Computed values

Within DFT-r2SCAN, orthorhombic Hf2PdPt (space group No. 31) is found to have a Drude plasma energy ħΩ_p of 3.01 eV, a v_F,rms of 3.31 ×10⁵ m/s, an electrical resistivity times electron MFP of 19.3 ×10⁻¹⁶ Ω m², a smallest principal plasma frequency of 2.96 eV, a max. plasma freq. of 3.05 eV and a ρ_0λ along the best axis of 18.8 ×10⁻¹⁶ Ω m².
Within DFT-r2SCAN, Ti2NiCu3 (space group Fddd) is found to have a Drude plasma energy ħΩ_p of 2.23 eV, a v_F,rms of 3.14 ×10⁵ m/s, an electrical resistivity times electron MFP of 35.8 ×10⁻¹⁶ Ω m², a smallest principal plasma frequency of 1.66 eV, a max. plasma freq. of 2.62 eV and a ρ_0λ along the best axis of 31.2 ×10⁻¹⁶ Ω m².
orthorhombic thorium sesquisulfide (space group No. 62) was studied in DFT-r2SCAN, where its Drude plasma energy ħΩ_p equals 1.79 eV, its v_F,rms equals 2.62 ×10⁵ m/s, its electrical resistivity times electron MFP equals 43.6 ×10⁻¹⁶ Ω m², its smallest principal plasma frequency equals 1.32 eV, its max. plasma freq. equals 2.23 eV and its ρ_0λ along the best axis equals 32.1 ×10⁻¹⁶ Ω m².
Within DFT-r2SCAN, Li4CaYb2As2P2 (space group Immm) is found to have a Drude plasma energy ħΩ_p of 0.97 eV, a v_F,rms of 1.10 ×10⁵ m/s, an electrical resistivity times electron MFP of 101 ×10⁻¹⁶ Ω m², a smallest principal plasma frequency of 0.17 eV, a max. plasma freq. of 1.54 eV and a ρ_0λ along the best axis of 53.2 ×10⁻¹⁶ Ω m².
orthorhombic WRh6Zn5 (space group No. 65) was studied in DFT-r2SCAN, where its Drude plasma energy ħΩ_p equals 3.43 eV, its v_F,rms equals 4.11 ×10⁵ m/s, its electrical resistivity times electron MFP equals 19.7 ×10⁻¹⁶ Ω m², its smallest principal plasma frequency equals 3.10 eV, its max. plasma freq. equals 3.79 eV and its ρ_0λ along the best axis equals 17.5 ×10⁻¹⁶ Ω m².
tetragonal CaIr2Si2 (space group No. 129) was studied in DFT-r2SCAN, where its Drude plasma energy ħΩ_p equals 4.21 eV, its v_F,rms equals 5.20 ×10⁵ m/s, its electrical resistivity times electron MFP equals 15.8 ×10⁻¹⁶ Ω m², its smallest principal plasma frequency equals 2.15 eV, its max. plasma freq. equals 4.93 eV and its ρ_0λ along the best axis equals 11.7 ×10⁻¹⁶ Ω m².
hexagonal TiPdAs (space group No. 189) was studied in DFT-r2SCAN, where its Drude plasma energy ħΩ_p equals 0.83 eV, its v_F,rms equals 1.87 ×10⁵ m/s, its electrical resistivity times electron MFP equals 162 ×10⁻¹⁶ Ω m², its smallest principal plasma frequency equals 0.75 eV, its max. plasma freq. equals 0.87 eV and its ρ_0λ along the best axis equals 143 ×10⁻¹⁶ Ω m².
orthorhombic Ti5Ta5Ge6 (space group No. 38) was studied in DFT-r2SCAN, where its Drude plasma energy ħΩ_p equals 2.49 eV, its v_F,rms equals 2.40 ×10⁵ m/s, its electrical resistivity times electron MFP equals 20.7 ×10⁻¹⁶ Ω m², its smallest principal plasma frequency equals 1.54 eV, its max. plasma freq. equals 3.64 eV and its ρ_0λ along the best axis equals 10.7 ×10⁻¹⁶ Ω m².
tetragonal La2Pd3CuGe4 (space group No. 115) was studied in DFT-r2SCAN, where its Drude plasma energy ħΩ_p equals 4.77 eV, its v_F,rms equals 6.13 ×10⁵ m/s, its electrical resistivity times electron MFP equals 13.7 ×10⁻¹⁶ Ω m², its smallest principal plasma frequency equals 3.51 eV, its max. plasma freq. equals 5.29 eV and its ρ_0λ along the best axis equals 11.3 ×10⁻¹⁶ Ω m².
tetragonal SrCaPd5As2 (space group No. 123) was studied in DFT-r2SCAN, where its Drude plasma energy ħΩ_p equals 4.35 eV, its v_F,rms equals 6.16 ×10⁵ m/s, its electrical resistivity times electron MFP equals 17.2 ×10⁻¹⁶ Ω m², its smallest principal plasma frequency equals 4.22 eV, its max. plasma freq. equals 4.41 eV and its ρ_0λ along the best axis equals 16.5 ×10⁻¹⁶ Ω m².
orthorhombic MnTh2N3 (space group No. 71) was studied in DFT-r2SCAN, where its Drude plasma energy ħΩ_p equals 2.42 eV, its v_F,rms equals 3.61 ×10⁵ m/s, its electrical resistivity times electron MFP equals 33.3 ×10⁻¹⁶ Ω m², its smallest principal plasma frequency equals 0.90 eV, its max. plasma freq. equals 2.96 eV and its ρ_0λ along the best axis equals 21.1 ×10⁻¹⁶ Ω m².
tetragonal Y5Au2Bi (space group No. 140) was studied in DFT-r2SCAN, where its Drude plasma energy ħΩ_p equals 2.04 eV, its v_F,rms equals 2.17 ×10⁵ m/s, its electrical resistivity times electron MFP equals 28.2 ×10⁻¹⁶ Ω m², its smallest principal plasma frequency equals 1.85 eV, its max. plasma freq. equals 2.37 eV and its ρ_0λ along the best axis equals 22.7 ×10⁻¹⁶ Ω m².
Within r2SCAN+rVV10, PdTiSe2 (space group P21/c) is found to have a Drude plasma energy ħΩ_p of 0.31 eV, a v_F,rms of 1.64 ×10⁵ m/s, an electrical resistivity times electron MFP of 941 ×10⁻¹⁶ Ω m², a smallest principal plasma frequency of 0.17 eV, a max. plasma freq. of 0.47 eV and a ρ_0λ along the best axis of 429 ×10⁻¹⁶ Ω m².
Within DFT-r2SCAN, CrMn2Co (space group P4/mmm) is found to have a Drude plasma energy ħΩ_p of 2.00 eV, a v_F,rms of 3.06 ×10⁵ m/s, an electrical resistivity times electron MFP of 44.7 ×10⁻¹⁶ Ω m², a smallest principal plasma frequency of 1.49 eV, a max. plasma freq. of 2.21 eV and a ρ_0λ along the best axis of 37.7 ×10⁻¹⁶ Ω m².
Within DFT-r2SCAN, orthorhombic Ag13Al3 (space group No. 38) is found to have a Drude plasma energy ħΩ_p of 6.59 eV, a v_F,rms of 10.3 ×10⁵ m/s, an electrical resistivity times electron MFP of 12.3 ×10⁻¹⁶ Ω m², a smallest principal plasma frequency of 6.05 eV, a max. plasma freq. of 7.31 eV and a ρ_0λ along the best axis of 10.5 ×10⁻¹⁶ Ω m².
Within DFT-r2SCAN, tetragonal LaRhIrAs2 (space group No. 129) is found to have a Drude plasma energy ħΩ_p of 3.24 eV, a v_F,rms of 3.66 ×10⁵ m/s, an electrical resistivity times electron MFP of 18.8 ×10⁻¹⁶ Ω m², a smallest principal plasma frequency of 1.90 eV, a max. plasma freq. of 3.74 eV and a ρ_0λ along the best axis of 14.3 ×10⁻¹⁶ Ω m².
Within DFT-r2SCAN, orthorhombic ordered Mg1.5Zn1.5In4 (space group No. 71) is found to have a Drude plasma energy ħΩ_p of 7.06 eV, a v_F,rms of 10.9 ×10⁵ m/s, an electrical resistivity times electron MFP of 11.3 ×10⁻¹⁶ Ω m², a smallest principal plasma frequency of 6.28 eV, a max. plasma freq. of 7.51 eV and a ρ_0λ along the best axis of 10.2 ×10⁻¹⁶ Ω m².
rhombohedral Mo3S3I (space group No. 148) was studied in DFT-r2SCAN, where its Drude plasma energy ħΩ_p equals 1.22 eV, its v_F,rms equals 1.45 ×10⁵ m/s, its electrical resistivity times electron MFP equals 51.6 ×10⁻¹⁶ Ω m², its smallest principal plasma frequency equals 1.01 eV, its max. plasma freq. equals 1.31 eV and its ρ_0λ along the best axis equals 46.1 ×10⁻¹⁶ Ω m².
Within DFT-r2SCAN, CoGaGe (space group P4/nmm) is found to have a Drude plasma energy ħΩ_p of 4.06 eV, a v_F,rms of 5.45 ×10⁵ m/s, an electrical resistivity times electron MFP of 16.7 ×10⁻¹⁶ Ω m², a smallest principal plasma frequency of 2.80 eV, a max. plasma freq. of 4.56 eV and a ρ_0λ along the best axis of 13.2 ×10⁻¹⁶ Ω m².
Within DFT-r2SCAN, orthorhombic YbPtGe (space group No. 62) is found to have a Drude plasma energy ħΩ_p of 3.01 eV, a v_F,rms of 2.65 ×10⁵ m/s, an electrical resistivity times electron MFP of 15.8 ×10⁻¹⁶ Ω m², a smallest principal plasma frequency of 2.42 eV, a max. plasma freq. of 3.48 eV and a ρ_0λ along the best axis of 11.7 ×10⁻¹⁶ Ω m².
rhombohedral La3Rh2Pt7 (space group No. 166) was studied in DFT-r2SCAN, where its Drude plasma energy ħΩ_p equals 2.72 eV, its v_F,rms equals 2.87 ×10⁵ m/s, its electrical resistivity times electron MFP equals 21.8 ×10⁻¹⁶ Ω m², its smallest principal plasma frequency equals 1.94 eV, its max. plasma freq. equals 3.04 eV and its ρ_0λ along the best axis equals 18.5 ×10⁻¹⁶ Ω m².
Within r2SCAN+rVV10, cubic Sr4P3 (space group No. 220) is found to have a Drude plasma energy ħΩ_p of 1.71 eV, a v_F,rms of 1.77 ×10⁵ m/s and an electrical resistivity times electron MFP of 33.6 ×10⁻¹⁶ Ω m².
tetragonal YbMnSb2 (space group No. 129) was studied in DFT-r2SCAN, where its Drude plasma energy ħΩ_p equals 1.72 eV, its v_F,rms equals 2.84 ×10⁵ m/s, its electrical resistivity times electron MFP equals 68.0 ×10⁻¹⁶ Ω m², its smallest principal plasma frequency equals 0.29 eV, its max. plasma freq. equals 2.10 eV and its ρ_0λ along the best axis equals 47.0 ×10⁻¹⁶ Ω m².
AlTa3N4 (space group Pm-3m) was studied in DFT-r2SCAN, where its Drude plasma energy ħΩ_p equals 8.90 eV, its v_F,rms equals 8.44 ×10⁵ m/s and its electrical resistivity times electron MFP equals 5.49 ×10⁻¹⁶ Ω m².